Simulation summary

When CO precursor or reactant on a fluorinated monoclinic HfO2(-111) surface with 18.3 fluorine atoms per nm² (intact molecule, surface coverage 0.76 nm^-2) is calculated with r²SCAN+rVV10 (remark: the surface is metastable, as it has a lower form), the shortest bond from adsorbate C to surface Hf is 2.65 angstrom and the largest change in d(C–O) from the free to the adsorbed molecule is -0.007 angstrom.

We ran rev-vdW-DF2 on CH3NCH2/HfN(100) with mixed Hf/N termination (remark: the program warned about an electronic state) and found that its shortest C–Hf bond length between adsorbate and surface is 2.36 angstrom, its shortest N–Hf bond length between adsorbate and surface is 2.04 angstrom, its maximum C–H bond distance in the adsorbate is 1.12 angstrom and its maximum C–N bond distance in the adsorbate is 1.47 angstrom.